Compound  Case  Method  Remark  Result
MgCp2 adsorbed on amorphous HfO2 with 6.7 OH per nm²  adsorbed as the whole molecule, 0.84 per square nanometre  ωB97M-V//r²SCAN+rVV10  not checked against measurements; partly dissociated, with a bond stretched by over 18%; one small patch, and a learned potential made the glass  adsorption energy (negative if bound) -1.66 eV
MeSO3H adsorbed on Ru(0001), with a quarter layer of O in hcp hollows (2×2)  adsorbed as the whole molecule, 0.99 per square nanometre  vdW-DF2  not checked against measurements; at best metastable, as a reacted form is lower in r2SCAN+rVV10  adsorption energy (negative if bound) -0.99 eV
H₂ over fluorinated β-Ga₂O₃(010) bearing F at 2.9 nm⁻² in terminal and 8.7 nm⁻² in bridging sites  adsorbed as the whole molecule, 0.73 per square nanometre  ωB97M-V//r²SCAN+rVV10  not checked against measurements; the surface is metastable, as it has a lower form  adsorption energy (negative if bound) -0.23 eV
BH₃* on O-precovered Mo(110), 10.7 O nm⁻²  slab cell with a surface area of 1.12 nm²  rev-vdW-DF2  this method missed its lab check on clean surfaces; the layer has a lower arrangement that the search missed  adsorption energy (negative if bound) -2.05 eV; change in adsorption energy from the clean surface (positive if weaker) 0.92 eV
Zr(NMe2)4 adsorbed on amorphous Al2O3 with 7.2 F per nm²  adsorbed as the whole molecule, 0.45 per square nanometre  r²SCAN+rVV10  not checked against measurements; one small patch, and a learned potential made the glass; the surface is metastable, as it has a lower form; a bond of the surface opens  adsorption energy (negative if bound) -3.14 eV
CH₄ adsorbed at the hydroxylated (111) facet of bixbyite-structured Y₂O₃ bearing 3.1 bridging OH groups per nm²  adsorbed as the whole molecule, 0.52 per square nanometre  RPBE-D3//r²SCAN+rVV10  not checked against measurements  adsorption energy (negative if bound) -0.33 eV
Ir(EtCp)(cod) adsorbed on Ir(211)  cod: 1,5-cyclooctadiene  r²SCAN+rVV10//rev-vdW-DF2  the same calculation in rev-vdW-DF2 missed its lab check  adsorption energy (negative if bound) -5.14 eV; formation energy (against Ir(s), CH4(g) and H2(g)) 12.13 eV
HF adsorbed on bare C54-TiSi2(001)  coverage 0.64 per nm², intact  RPA@PBEsol//r²SCAN+rVV10  not checked against measurements; the thin slab distorts; the surface is metastable, as it has a lower form  adsorption energy (negative if bound) -0.42 eV